Simulation summary

Crystal; Space group; Functional; Remark; Result
CoNi2V2O8; Cmce; PBE+U; -; max. atomic spin moment ms 2.700 μ_B
NiGeF4; Pmn21, No. 31; LDA; doubtful: it includes the strain energy of another functional's geometry; ΔEf -1.94 eV atom⁻¹
GaCuAs2Se6; P-31c, No. 163; HSE06+D3(BJ); -; computed smallest direct gap 0.718 eV
CTe2; P42/mnm, No. 136; r2SCAN+D3(BJ); -; atomic volume 36.4 Å^3/atom